Calculated properties

Task: estimate the PBEsol ΔSCF on r2SCAN+rVV10 geometries result for an O atom (bonded to C and Si) of intact adsorbed (3-aminopropyl)triethoxysilane on Ru(0001)-(2×2) with 0.25 ML of O in hcp sites (areal coverage of 0.57 per square nanometer) (remark: not checked against measurements; the hole is probably overscreened in this small cell).
Answer: core-level O 1s binding-energy shift (relative to O bonded to C and Si in gaseous APTES, after adding the adsorbate-free surface's work function) 0.65 eV

Q: What does HSE06 ΔSCF on r2SCAN geometries give for an O atom (of a hydroxyl; neighbours Ga at 1.90 Å (which has 5 O), In at 2.09 Å (6 O); H at 0.983 Å; 0.98 Å from the defect) at interstitial H (charge +1; as a hydroxyl; nearest metals Ga at 2.5 Å, Ga at 2.6 Å, Ga at 2.6 Å, Zn at 2.7 Å and In at 2.8 Å) in amorphous In-Ga-Zn oxide (In:Ga:Zn = 2:3:1) (remark: a learned potential made the glass; without the cell's charged background, about 0.2 eV higher per unit of positive charge)?
A: The core-electron binding energy shift ΔCEBE of O 1s from the O mean in the defect-free film is 0.89 eV.

Task: estimate the r2SCAN ΔSCF result for the O atom (of those within 4 Å) whose 1s level changes most at interstitial H (charge -1) in low-density amorphous InGaZnO₄ (5.53 g/cm³) (remark: not checked against measurements; a learned potential made the glass; without the cell's charged background, about 0.2 eV higher per unit of positive charge; some sites include a lasting rearrangement of the glass; most sites probably have a lower form).
Answer: ΔEB(O 1s) relative to the O average in the defect-free film (mean of 32 sites) -0.42 eV, O 1s core-level binding energy shift relative to the O average in the defect-free film (minimum over 32 sites) -1.10 eV and XPS binding-energy shift of O 1s from the oxygen average in the defect-free film (highest value among 32 sites) 0.19 eV

Task: estimate the PBEsol ΔSCF on r2SCAN+rVV10 geometries result for an O atom (bonded to 2 Si of the surface) of reacted N2O (split into N2 (with no bond to the surface) and O (on Si)) on Si(110) surface with each outermost Si atom capped by one H atom (areal coverage of 0.80 per square nanometer) (remark: not checked against measurements; other products may be lower).
Answer: O 1s binding energy minus that of O bonded to N in gaseous N₂O -5.82 eV